With r2SCAN with half a core hole, we obtain for an O atom (of a hydroxyl; neighbours Zn at 1.95 Å (which has 4 O), In at 2.11 Å (6 O), In at 2.41 Å (6 O); H at 0.979 Å; 0.98 Å from the defect) at interstitial H (charge +1; as a hydroxyl; nearest metals Zn at 2.3 Å, Zn at 2.5 Å, In at 2.5 Å, In at 2.6 Å and In at 2.8 Å) in InGaZnO4 in the amorphous phase (1 eV line broadening, absolute energy scale set by the measured peak of ZnO) (remark: not checked against measurements; a learned potential made the glass) a peak absorption cross section at the oxygen K edge (1st peak out of 3) of 0.83 Mb, a X-ray absorption cross-section σ at the 2nd of 3 O K-edge peaks of 1.15 Mb and a peak absorption cross section σ_peak at the oxygen K edge (3rd peak out of 3) of 0.85 Mb.
With DFT-PBEsol, we obtain for polar Pca2₁ HfO2 with cation-site Al and anion-site F fractions of 12.5% and 6.25% respectively (fully relaxed, one Hf28Al4O60F4 SQS, uniform switching through the tetragonal P4_2/nmc structure) (remark: the same calculation in r2SCAN+rVV10 missed its lab check; a more distorted form of the stress-free polar phase is lower; the tetragonal structure is distorted; real films switch at far lower fields) an E_c,int from the path's maximum slope, forward direction of 11.9 MV/cm and a backward intrinsic coercive field (maximum-slope estimate from the switching path) of 11.9 MV/cm.
Calculations on Ni/Si-terminated NiSi(010) with one Ni atom 3.3 Å below the surface replaced by C (indexed with b < a < c, C off-site after relaxation) with RPBE on rescaled rev-vdW-DF2 geometries (remark: the same calculation in rev-vdW-DF2 missed its lab check on pure metals) yield a reaction energy for replacing one Ni with C, consuming CH4(g) and forming 2 H2(g) and ferromagnetic Ni(s) of 4.55 eV and a segregation energy relative to the equivalent site 5.0 Å below the surface (negative if this site is favored) of -0.24 eV.
With r2SCAN+rVV10, we obtain for the reaction [CHO2]* + Mo(CO)6 → [CHO2]Mo(CO)5* + CO at a full inhibitor layer of HCOOH (bound by HCOOH + NH2* → CHO2* + NH3; 4.3 per nm²), less one molecule per cell, on amorphous Si3N4 film surface with NH2 and NH site densities of 4.3 and 4.3 nm⁻², respectively (simulation cell cross-section 1.16 nm²) (remark: one patch of a glass that a learned potential made; the slab has a lower form) a reacting Mo-O distance at the transition state of 2.71 angstrom and a reacting Mo-C distance at the transition state of 2.93 angstrom.
Calculations on an unsupported (101) thin film of I41/amd anatase TiO2 with a thickness of 6 metal-atom layers (bare surfaces) with PBEsol on r2SCAN+rVV10 geometries (remark: not checked against measurements; these methods wrongly put other TiO2 phases below rutile) yield an E − E_bulk(rutile, P42/mnm) of 57.0 meV per cation and an E_rel of the parent bulk (ref. bulk rutile, P42/mnm) of -63.4 meV per cation.
With transition-state theory on r2SCAN+rVV10 (no better than guessing on published processes), we obtain for the initial uptake of HfCl4 after the inhibitor trimethoxy(phenyl)silane (100 Pa; a layer with a one-molecule gap in each cell wherever it stays) on bare W(110) vs. amorphous Si3N4, NH2 and NH densities 4.3 and 4.3 nm⁻² (precursor pressure of 10 Pa) (remark: this method missed its lab check on sticking probabilities; first steps on ideal surfaces, not a film's selectivity; one patch of a glass that a learned potential made; the slab has a lower form; this approach missed its lab check on selectivity; uptake on Si3N4 may be too high; uptake on W(110) may be too high) a log10 of the uptake selectivity for W(110) over Si3N4 (ratio of rates) at 150 °C of 0.0, a log10 of the uptake selectivity for W(110) over Si3N4 (ratio of rates) at 250 °C of 0.0 and a log10 of the uptake selectivity for W(110) over Si3N4 (ratio of rates) at 350 °C of 0.0.
Calculations on the reaction CoCp(CO)* → Co(Cp)* + CO* on Co/Si-terminated CoSi(100) with harmonic transition-state theory on optB88-vdW//rev-vdW-DF2 (remark: the same calculation in rev-vdW-DF2 missed its lab check on barriers) yield a log10(k_f/s⁻¹) at 200 °C of 10.7, a log10(k_f/s⁻¹) at 300 °C of 11.0, a log10(k_f/s⁻¹) at 400 °C of 11.2 and a common logarithm of the rate constant of the back reaction in s⁻¹ per site, at 300 °C and unit coverages of 4.6.
With RPBE on r2SCAN+rVV10 geometries, we obtain for a shorted MIM capacitor with a wurtzite Al0.67Sc0.33N(0001) dielectric and Pt(111) electrodes (MFM stack with abrupt interfaces, single-domain FE of 16 cation layers, lower-fraction cation in ordered zigzag chains, FCC platinum strained to the FE lattice) (remark: not checked against measurements) an out-of-plane internal field E_int in the film (positive if parallel to the polarization) of 0.8 MV/cm.
Calculations on the gas-phase dissociative ionization e⁻ + BCl2(OiPr) → BCl(OiPr) + Cl⁺ + 2 e⁻ with ωB97M-V//ωB97X-D3(BJ) (remark: not checked against measurements) yield a 0 K thermochemical threshold energy of 18.22 eV.
Calculations on In2O3 in the Ia-3 structure with 2.08% substitution of O by H (9.5×10²⁰ cm⁻³) (neutral dopants on a regular lattice, r2SCAN cell of the dopant-free crystal, SOC off) with TASK on r2SCAN geometries (remark: the same calculation in HSE06 missed its lab check) yield a calculated bandgap shift upon doping, measured between the host-like band edges of 0.153 eV.
With r2SCAN+rVV10 on rescaled rev-vdW-DF2 geometries, we obtain for outward diffusion of N at the Al-terminated Al3Ta(110) surface (1.4 N atoms/nm², from its most stable site 2.15 to 4.3 Å deep to that up to 2.15 Å deep) (remark: not checked against measurements) a zero-point-exclusive overall barrier height of 1.19 eV.
With DFT-r2SCAN, we obtain for migration of the carbon interstitial in TaN [P-6m2] (C on the N site with that atom kicked out in the ground state, at the highest saddle point for 3D diffusion, where C has 3 Ta and 3 N neighbors) a vibrational quantum of C for the lower of two modes orthogonal to the reaction coordinate (rigid host) of 85 meV and a higher C vibrational frequency ħω normal to the jump path in a rigid host lattice of 85 meV.